First-principles data

SiO2(101) (α-cristobalite, single SiOH: 4.9 nm⁻²), surface O atom (bonded to H and Si, and to Al of the adsorbate; donating an H bond to O; 0.1 Å below the adsorbate-free surface's top heavy atom) beside the adsorbed product of the step Al-O-H* + Hf(NMe2)4 → Al-O-Hf(NMe2)3* + HNMe2 (earlier: AlMe3 monomer binds at O-H and loses Me as CH4, then H2O replaces the grafted group's Me with OH, releasing CH4 (twice)), coverage 0.61 per nm² by r2SCAN ΔSCF on r2SCAN+rVV10 geometries (remark: its lab check passed, but had no case like this; the product may have lower forms) -> BE(O 1s) relative to E_vac of the surface prior to adsorption (single-line experimental calibration) 539.96 eV, binding energy offset of the oxygen 1s photoemission peak from the substrate's own peak 1.99 eV, initial-state contribution to the O 1s core-level shift relative to the substrate peak 1.77 eV, relaxation contribution to the O 1s chemical shift with respect to the substrate peak 0.22 eV
bare monoclinic HfO2(-111), surface O atom (bonded to 2 Hf, and to Zr of the adsorbate; level with the adsorbate-free surface's top heavy atom) beside intact adsorbed ZrCl4, coverage 0.76 per nm² by r2SCAN ΔSCF on r2SCAN+rVV10 geometries (remark: its lab check passed, but had no case like this; partly dissociated, with a bond stretched by over 18%) -> BE(O 1s) relative to E_vac of the surface prior to adsorption (single-line experimental calibration) 535.64 eV, binding energy offset of the oxygen 1s photoemission peak from the substrate's own peak 0.15 eV, initial-state contribution to the O 1s core-level shift relative to the substrate peak 0.18 eV, relaxation contribution to the O 1s chemical shift with respect to the substrate peak -0.03 eV
hydroxyl-covered (0001) face of alpha-Al2O3 bearing 15.3 bridged OH groups per square nanometre, surface O atom (bonded to H and 2 Al, and to Al of the adsorbate; donating 2 H bonds to O; 0.1 Å above the adsorbate-free surface's top heavy atom) beside the adsorbed product of the step O-AlMe2* + O3 → O-AlMe(CH2-OOOH)* (earlier: AlMe3 monomer binds at O-H and loses Me as CH4), coverage 0.73 per nm² by HSE06 ΔSCF on r2SCAN+rVV10 geometries (remark: its lab check passed, but had no case like this; the product may have lower forms) -> BE(O 1s) relative to E_vac of the surface prior to adsorption (single-line experimental calibration) 535.85 eV, binding energy offset of the oxygen 1s photoemission peak from the substrate's own peak 1.70 eV